Calculated properties

Calculations on SiTe2 (I-42d) with rev-vdW-DF2 yield a hole mass (harmonic mean over directions) of 0.360 m_e. Calculations on Ge<sub>2</sub>Y<sub>2</sub>Te<sub>5</sub> (P-3m1) with SCAN yield a hole mass (harmonic mean over directions) of 0.449 m_e. Calculations on Na3OCl (Pm-3m) (+2% biaxial strain in the (111) plane) with DFT (PBEsol) yield a hole mass (harmonic mean over directions) of 1.687 m_e, an energy relative to the unstrained cell of 2.766 meV/atom and a mean in-plane stress, positive in tension of 1.296 GPa. With r2SCAN meta-GGA, we obtain for InBa<sub>2</sub>NbO<sub>6</sub> (P4/mmm) (remark: doubtful) a hole mass (harmonic mean over directions) of 0.629 m_e.